## a free-standing (110) film of 6 cation layers cut from rutile (P42/mnm) SnO2, 2×1 cell, bare, doped with 1 Ti for Sn per 43 Å² cell, dopants in the second cation layer
PBEsol on r2SCAN+rVV10 geometries results
remark: the same calculation in r2SCAN+rVV10 missed its lab check
energy change on moving Ti from the slab centre to this site (negative if favourable): -0.098 eV per Ti

## isolated slab with 6 metal-atom layers built from bulk P21/c HfO2 in the (001) orientation, 2×1, bare, 1 Ti for Hf per cell (53 Å²), dopants in the topmost cation layer
one-shot HSE06 on r2SCAN+rVV10 orbitals and geometries results
remark: the same calculation in r2SCAN+rVV10 missed its lab check; includes a lasting rearrangement of the host
energy change on moving Ti from the slab centre to this site (negative if favourable): -0.991 eV per Ti